{"compound": "amorphous In-Ga-Zn oxide (In:Ga:Zn = 1:4:1)", "system": "O atom (neighbours Ga at 1.82 Å (which has 4 O), Ga at 1.85 Å (4 O)), defect-free, quenched sample 6", "method": "HSE06 ΔSCF on r2SCAN geometries", "remark": "not checked against measurements; a learned potential made the glass", "core-level O 1s binding-energy shift (relative to its element's mean in the defect-free film) [eV]": -0.17}